With rev-vdW-DF2, we obtain for Re$_3$VTe$_8$ (space group #166) a mass per unit volume of 9.337 g/cm^3, an avg. NN distance r$_{NN}$ of 2.705 Å, a unit cell dimension a of 6.950 Å, a unit cell dimension c of 20.80 Å and an average distance from the Re site to its 6 nearest neighbors of 2.720 Å.
Calculations on GaCu$_8$ (space group #139) with DFT-r2SCAN yield a mass per unit volume of 9.044 g/cm^3, an avg. NN distance r$_{NN}$ of 2.532 Å, a unit cell dimension a of 7.655 Å, a unit cell dimension c of 3.622 Å and an average distance from the Ga site to its 12 nearest neighbors of 2.568 Å.
Calculations on RuSc$_4$ (space group #87) with DFT-r2SCAN yield a mass per unit volume of 4.293 g/cm^3, an avg. NN distance r$_{NN}$ of 2.753 Å, a unit cell dimension a of 8.139 Å, a unit cell dimension c of 3.281 Å and an average distance from the Ru site to its 8 nearest neighbors of 2.753 Å.
Calculations on Rb2LiInH6 (space group Fm-3m) with DFT-PBEsol yield a mass per unit volume of 3.573 g/cm^3, an avg. NN distance r$_{NN}$ of 2.176 Å, a unit cell dimension a of 8.219 Å and an average distance from the In site to its 4 nearest neighbors of 1.973 Å.